{"formula": "KCrSe₂", "sg": "R3m", "xc": "r²SCAN shifted to the HSE06 gap", "refractive index at long wavelengths": 2.65, "electronic permittivity": 7.03, "refractive index at 589 nm": 3.28, "birefringence at long wavelengths": 0.295, "birefringence at 589 nm": 0.684, "onset of direct absorption at 1 per μm [eV]": 2.13}
{"formula": "K₂CeInBr₈", "sg": "P2/m", "xc": "r²SCAN+U shifted to the HSE06 gap", "refractive index at long wavelengths": 1.71, "electronic permittivity": 2.93, "refractive index at 589 nm": 1.74, "birefringence at long wavelengths": 0.072, "birefringence at 589 nm": 0.080, "Abbe number": 33}
{"formula": "Li7Ca2CuN4", "sg": "Imm2", "xc": "r²SCAN shifted to the HSE06 gap", "refractive index at long wavelengths": 2.35, "electronic permittivity": 5.54, "refractive index at 589 nm": 2.56, "birefringence at long wavelengths": 0.301, "birefringence at 589 nm": 0.298, "onset of direct absorption at 1 per μm [eV]": 1.64}
{"formula": "Mn₃Sn(PO₄)₆", "sg": "P1", "xc": "r²SCAN+U shifted to the HSE06 gap", "refractive index at long wavelengths": 2.85, "electronic permittivity": 8.13, "refractive index at 589 nm": 2.13, "birefringence at long wavelengths": 0.593, "birefringence at 589 nm": 1.048, "onset of direct absorption at 1 per μm [eV]": 0.79}
{"formula": "Rb₃SiTe₃", "sg": "C2/m", "xc": "r²SCAN+rVV10 shifted to the HSE06 gap", "refractive index at long wavelengths": 2.18, "electronic permittivity": 4.74, "refractive index at 589 nm": 2.34, "birefringence at long wavelengths": 0.102, "birefringence at 589 nm": 0.122, "Abbe number": 8.2}
{"formula": "UB₄O₈", "sg": "C2/c", "xc": "r²SCAN+U shifted to the HSE06 gap", "refractive index at long wavelengths": 1.87, "electronic permittivity": 3.51, "refractive index at 589 nm": 1.90, "birefringence at long wavelengths": 0.055, "birefringence at 589 nm": 0.069, "Abbe number": 38}
{"formula": "Li3LaCe2S6", "sg": "C2/m", "xc": "r²SCAN shifted to the HSE06 gap", "refractive index at long wavelengths": 2.16, "electronic permittivity": 4.69, "refractive index at 589 nm": 2.24, "birefringence at long wavelengths": 0.100, "birefringence at 589 nm": 0.119, "onset of direct absorption at 1 per μm [eV]": 2.74}
{"formula": "Na₂CaBiH", "sg": "P4/mmm", "xc": "r²SCAN shifted to the HSE06 gap", "refractive index at long wavelengths": 2.81, "electronic permittivity": 7.92, "refractive index at 589 nm": 3.65, "birefringence at long wavelengths": 0.293, "birefringence at 589 nm": 0.846, "onset of direct absorption at 1 per μm [eV]": 1.99}
{"formula": "C₉H₁₈ClNO₂", "sg": "P2₁", "xc": "r²SCAN+rVV10 shifted to the HSE06 gap", "refractive index at long wavelengths": 1.60, "electronic permittivity": 2.56, "refractive index at 589 nm": 1.61, "birefringence at long wavelengths": 0.049, "birefringence at 589 nm": 0.051, "Abbe number": 63}
{"formula": "vanadium trifluoride (VF₃)", "sg": "P2₁/c", "xc": "r²SCAN+U shifted to the HSE06 gap", "refractive index at long wavelengths": 1.61, "electronic permittivity": 2.58, "refractive index at 589 nm": 1.64, "birefringence at long wavelengths": 0.061, "birefringence at 589 nm": 0.069, "Abbe number": 17, "experimental value": "VF3 (R-3c): refractive index = 1.536 (at 589 nm, middle principal value)"}
{"formula": "C11H20N2O4", "sg": "P-1", "xc": "r²SCAN+rVV10 shifted to the HSE06 gap", "refractive index at long wavelengths": 1.63, "electronic permittivity": 2.65, "refractive index at 589 nm": 1.64, "birefringence at long wavelengths": 0.035, "birefringence at 589 nm": 0.036, "Abbe number": 70}
{"formula": "Ca3In2As4", "sg": "C2/c", "xc": "r²SCAN+rVV10 shifted to the HSE06 gap", "refractive index at long wavelengths": 3.13, "electronic permittivity": 9.77, "refractive index at 589 nm": 3.82, "birefringence at long wavelengths": 0.119, "birefringence at 589 nm": 0.282, "onset of direct absorption at 1 per μm [eV]": 1.55}
{"formula": "C₁₂H₁₈Mn₃N₄O₁₈", "sg": "P1̄", "xc": "r²SCAN+U+rVV10 shifted to the HSE06 gap", "refractive index at long wavelengths": 1.72, "electronic permittivity": 2.95, "refractive index at 589 nm": 1.76, "birefringence at long wavelengths": 0.329, "birefringence at 589 nm": 0.364, "onset of direct absorption at 1 per μm [eV]": 2.67}
{"formula": "KCdZn₂(BO₃)₂F", "sg": "P3̄1c", "xc": "r²SCAN shifted to the HSE06 gap", "refractive index at long wavelengths": 1.65, "electronic permittivity": 2.74, "refractive index at 589 nm": 1.67, "birefringence at long wavelengths": 0.069, "birefringence at 589 nm": 0.074, "Abbe number": 54}
{"formula": "C₂₀H₂₄N₂", "sg": "P1̄", "xc": "r²SCAN+rVV10 shifted to the HSE06 gap", "refractive index at long wavelengths": 1.74, "electronic permittivity": 3.03, "refractive index at 589 nm": 1.78, "birefringence at long wavelengths": 0.304, "birefringence at 589 nm": 0.349, "Abbe number": 23}
{"formula": "Bi2GeO5", "sg": "Cm", "xc": "r²SCAN shifted to the HSE06 gap + SOC", "refractive index at long wavelengths": 2.15, "electronic permittivity": 4.60, "refractive index at 589 nm": 2.24, "birefringence at long wavelengths": 0.221, "birefringence at 589 nm": 0.254, "Abbe number": 15}
{"formula": "C7H12CuN5S3", "sg": "P21/m", "xc": "r²SCAN+rVV10 shifted to the HSE06 gap", "refractive index at long wavelengths": 1.85, "electronic permittivity": 3.41, "refractive index at 589 nm": 1.89, "birefringence at long wavelengths": 0.323, "birefringence at 589 nm": 0.362, "Abbe number": 25}
{"formula": "Cs₂MgZnP₂", "sg": "Ibam", "xc": "r²SCAN+rVV10 shifted to the HSE06 gap", "refractive index at long wavelengths": 2.63, "electronic permittivity": 6.92, "refractive index at 589 nm": 2.95, "birefringence at long wavelengths": 0.123, "birefringence at 589 nm": 0.212, "onset of direct absorption at 1 per μm [eV]": 2.24}
{"formula": "MgScAlS4", "sg": "Imma", "xc": "r²SCAN shifted to the HSE06 gap", "refractive index at long wavelengths": 2.36, "electronic permittivity": 5.56, "refractive index at 589 nm": 2.51, "birefringence at long wavelengths": 0.030, "birefringence at 589 nm": 0.024, "onset of direct absorption at 1 per μm [eV]": 2.84}
{"formula": "Cs₄H₂BrCl", "sg": "P2/m", "xc": "r²SCAN+rVV10 shifted to the HSE06 gap", "refractive index at long wavelengths": 1.64, "electronic permittivity": 2.69, "refractive index at 589 nm": 1.67, "birefringence at long wavelengths": 0.007, "birefringence at 589 nm": 0.009, "Abbe number": 27}
{"formula": "Al₂SeO₆", "sg": "Pnnm", "xc": "r²SCAN shifted to the HSE06 gap", "refractive index at long wavelengths": 1.82, "electronic permittivity": 3.31, "refractive index at 589 nm": 1.84, "birefringence at long wavelengths": 0.093, "birefringence at 589 nm": 0.097, "Abbe number": 56}
{"formula": "CdUF₆", "sg": "Fm3̄m", "xc": "r²SCAN+U shifted to the HSE06 gap", "refractive index at long wavelengths": 1.43, "electronic permittivity": 2.03, "refractive index at 589 nm": 1.44, "Abbe number": 61, "onset of direct absorption at 1 per μm [eV]": 6.07, "calculated onset above band gap [eV]": 2.55}
{"formula": "Rb₂SrPaS₄", "sg": "P2/m", "xc": "r²SCAN+rVV10 shifted to the HSE06 gap", "refractive index at long wavelengths": 2.03, "electronic permittivity": 4.13, "refractive index at 589 nm": 2.17, "birefringence at long wavelengths": 0.099, "birefringence at 589 nm": 0.204, "onset of direct absorption at 1 per μm [eV]": 2.13}
{"formula": "K₂Ca(SeO₃)₂", "sg": "R3̄m", "xc": "r²SCAN shifted to the HSE06 gap", "refractive index at long wavelengths": 1.72, "electronic permittivity": 2.96, "refractive index at 589 nm": 1.75, "birefringence at long wavelengths": 0.145, "birefringence at 589 nm": 0.156, "Abbe number": 42}